- ScInN2 in Cm, +3.6% shear strain between [001] and [010]: PBE mean nearest-neighbor separation 2.127 Å, minimum first-shell coordination distance d_min of N 2.103 Å, maximum first-shell bond length around nitrogen 2.205 Å
- ordered BiSbS1.5Te1.5 in R3m, #160, +3% biaxial strain parallel to (001), zero out-of-plane strain: PBE+D3(BJ) mean nearest-neighbor separation 2.949 Å, minimum first-shell coordination distance d_min of Bi 2.798 Å, maximum first-shell bond length around bismuth 3.056 Å
- NbMo2ReS8, two-dimensional (2D) nanosheet, both in-plane lattice constants changed by +3%: PBEsol mean nearest-neighbor separation 2.409 Å, out-of-plane distance between the outermost atoms 3.125 Å, minimum first-shell coordination distance d_min of Mo 2.405 Å, maximum first-shell bond length around molybdenum 2.425 Å
- Sc2GaAl3N6 in Cm, #8, +2% biaxial strain parallel to (100), zero out-of-plane strain: PBE mean nearest-neighbor separation 2.088 Å, minimum first-shell coordination distance d_min of Al 2.022 Å, maximum first-shell bond length around aluminum 2.210 Å
- W2MoReS8 in P-6m2, +3% shear strain between [1-100] and [0001]: PBE+D3(BJ) mean nearest-neighbor separation 2.401 Å, minimum first-shell coordination distance d_min of W 2.405 Å, maximum first-shell bond length around tungsten 2.410 Å
- TaWAs2 in Pmm2, -3.6% biaxial strain in the (100) plane, other dimensions held: r2SCAN mean nearest-neighbor separation 2.509 Å, minimum first-shell coordination distance d_min of W 2.501 Å, maximum first-shell bond length around tungsten 2.510 Å
- Ti2CSn MAX phase in P63/mmc, +2.25% shear strain between [0001] and [1-100]: r2SCAN mean nearest-neighbor separation 2.330 Å, minimum first-shell coordination distance d_min of Sn 2.913 Å, maximum first-shell bond length around tin 3.170 Å
- hexagonal La2O3, +3% biaxial strain parallel to (0001), zero out-of-plane strain: PBEsol mean nearest-neighbor separation 2.477 Å, minimum first-shell coordination distance d_min of O 2.406 Å, maximum first-shell bond length around oxygen 2.763 Å
- In2Ga3Sb5 in Imm2, -3.6% uniaxial strain along [100], other dimensions held: r2SCAN mean nearest-neighbor separation 2.664 Å, minimum first-shell coordination distance d_min of Ga 2.635 Å, maximum first-shell bond length around gallium 2.651 Å
- Mo2SeTe3, sheet, +1% uniaxial strain in its plane, at right angles to a shortest lattice vector, other dimensions held: PBEsol mean nearest-neighbor separation 2.614 Å, out-of-plane distance between the outermost atoms 3.663 Å, minimum first-shell coordination distance d_min of Se 2.528 Å, maximum first-shell bond length around selenium 2.532 Å
- Cu3Se2 in Cmm2, #35, -3.6% biaxial strain parallel to (001), zero out-of-plane strain: r2SCAN mean nearest-neighbor separation 2.382 Å, minimum first-shell coordination distance d_min of Cu 2.361 Å, maximum first-shell bond length around copper 2.546 Å
- Ta2NbSi6 in C222, #21, -1.5% biaxial strain parallel to (001), zero out-of-plane strain: PBE mean nearest-neighbor separation 2.573 Å, minimum first-shell coordination distance d_min of Nb 2.601 Å, maximum first-shell bond length around niobium 2.794 Å